Computed values

CsInSn2O6 in P4/mmm | r2SCAN meta-GGA (remark: doubtful) | density of electronic states g(E) within roughly 0.2 eV on either side of the Fermi level 0.025 states/eV per atom
W2CrN3 in P-6m2, on the lattice of W2MoN3 | r2SCAN meta-GGA | density of electronic states g(E) within roughly 0.2 eV on either side of the Fermi level 0.418 states/eV per atom | spin polarization near E_F 6.30 % | largest atomic spin magnetic moment 3.478 μB
Ag in Fm-3m | DFT-LDA | density of electronic states g(E) within roughly 0.2 eV on either side of the Fermi level 0.256 states/eV per atom | ⟨v_F⟩ 14.37 10⁵ m/s | Hill shear modulus 38.19 GPa | Young's modulus E in the Hill approximation 105.0 GPa | elastic stiffness c11 166.0 GPa | elastic stiffness c12 125.3 GPa; vs measured: shear modulus 27 GPa (isotropic), Young's modulus 79 GPa (fcc), C11 124 GPa (A1, single crystal, 298 K, adiabatic), C12 93.7 GPa (single crystal, 298 K)
Ag₂CoSb in Fm3̄m, in the Ag₂CoAl lattice | r²SCAN+rVV10 | density of electronic states g(E) within roughly 0.2 eV on either side of the Fermi level 0.730 states/eV per atom | ⟨v_F⟩ 3.039 10⁵ m/s | spin polarization near E_F -74.29 %
NiAs-type MoN in P63/mmc | PW91 | density of electronic states g(E) within roughly 0.2 eV on either side of the Fermi level 0.493 states/eV per atom | ⟨v_F⟩ 6.770 10⁵ m/s
Ag₃Au₂InSn₂ in Pm, under uniaxial strain of -1.6% in the [001] direction | GGA-PBEsol | density of electronic states g(E) within roughly 0.2 eV on either side of the Fermi level 0.304 states/eV per atom | strain energy E_s 0.297 meV atom⁻¹ | uniaxial stress σ (positive in tension) -0.369 GPa
TiNbMoSi₆ in P2 | LAK | density of electronic states g(E) within roughly 0.2 eV on either side of the Fermi level 0.299 states/eV per atom
SnC in P3m1 | GGA-PBE | density of electronic states g(E) within roughly 0.2 eV on either side of the Fermi level 0.109 states/eV per atom
VN in P63/mmc, -3% biaxial strain in the (0001) plane | DFT-LDA | density of electronic states g(E) within roughly 0.2 eV on either side of the Fermi level 0.315 states/eV per atom | ⟨v_F⟩ 3.409 10⁵ m/s | strain energy E_s 34.84 meV atom⁻¹ | mean biaxial stress (tension positive) -24.66 GPa
YNi₂B₂C in I4/mmm, +3% isotropic strain within the (110) plane | r2SCAN meta-GGA | density of electronic states g(E) within roughly 0.2 eV on either side of the Fermi level 0.474 states/eV per atom
RuFe in Pm-3m | DFT-LDA | density of electronic states g(E) within roughly 0.2 eV on either side of the Fermi level 1.393 states/eV per atom | ⟨v_F⟩ 3.860 10⁵ m/s | spin polarization near E_F -26.28 % | largest atomic spin magnetic moment 2.365 μB
Re₂N₃F₃ in C2, under uniaxial strain of +1.5% in the [001] direction | GGA-PBEsol (remark: doubtful) | density of electronic states g(E) within roughly 0.2 eV on either side of the Fermi level 0.126 states/eV per atom
Ca₂N in R3̄m | r²SCAN+D3(BJ) | density of electronic states g(E) within roughly 0.2 eV on either side of the Fermi level 0.271 states/eV per atom | ⟨v_F⟩ 5.091 10⁵ m/s
BiTiO₃ in Pm3̄m | LAK | density of electronic states g(E) within roughly 0.2 eV on either side of the Fermi level 0.509 states/eV per atom
Fe₂SeTe in P4mm | DFT-LDA | density of electronic states g(E) within roughly 0.2 eV on either side of the Fermi level 0.764 states/eV per atom | ⟨v_F⟩ 2.803 10⁵ m/s | spin polarization near E_F 11.40 % | largest atomic spin magnetic moment 2.139 μB
ZnSnAsSb in R3m, under uniaxial strain of +1% in the [11̄00] direction | GGA-PBE (remark: doubtful) | density of electronic states g(E) within roughly 0.2 eV on either side of the Fermi level 0.046 states/eV per atom